Calculated properties

Ir(111)-(2×2) with 0.25 ML of O in fcc sites, Ir atom (bonded to 9 C) of intact adsorbed (1,5-cyclooctadiene)(ethylcyclopentadienyl)iridium, coverage 0.98 per nm² by r2SCAN+rVV10 => shortest bond length Ir-C 2.11 Å, longest bond length Ir-C 2.37 Å, height above the adsorbate-free surface's top heavy atom 2.9 Å